First-principles data

r2SCAN meta-GGA run on o-hafnium oxide [#29], oxygen vacancy, O site, CN = 4 (Hf), d_avg = 2.18 Å, M = 0 μB (q = 0), 1 μB (q = -1) finished: configuration coordinate displacement ΔQ for the 0/-1 transition = 2.53 amu^½ Å, maximum ionic displacement between the 0 and -1 charge states = 0.14 Å